Compound	Symmetry	Case	Functional	Remark	Formation energy E_f [eV]
Ga5AlAs5Sb	Pm, monoclinic	neutral Ga vacancy (V_Ga) (site 4 of 5), 24-atom cell, from the pure elements	HSE06 hybrid DFT	doubtful: it includes the strain energy of another functional's geometry	2.92
MgCdSSe	P3m1, trigonal	neutral interstitial H atom (H_i), 48-atom cell, from the pure elements	PET-OMat-S (machine-learned potential)	-	1.19